Calculated properties

optB88-vdW//rev-vdW-DF2 run on the reaction CH2C(O)CHCC* + O* → CHC(O)CHCC* + OH* on Rh(100) (remark: the same calculation in rev-vdW-DF2 missed its lab check; the barrier may be too low, as DFT didn't follow the whole path) finished: ETS − EIS, with the reactants adsorbed separately as the initial state = 1.44 eV
rev-vdW-DF2 run on reaction Ir(acac)(CO)2* + H* → Ir(CO)2* + Hacac* on Ir(211) precovered with 5.5 H per nm², 1.82 nm² cell, Hacac: acetylacetone (enol), acac: acetylacetonate (remark: this method missed its lab check on clean surfaces' barriers; an adsorbed state may be short-lived; the barrier may be too low, as DFT didn't follow the whole path; DFT didn't follow the whole path) finished: ETS − EIS, with the reactants adsorbed separately as the initial state = 1.01 eV